Simulation summary

We ran r2SCAN meta-GGA on Fe2Co3PtNi2 (Cmmm) (remark: without LO-TO splitting) and found that its highest zone-center phonon frequency is 277 cm-1.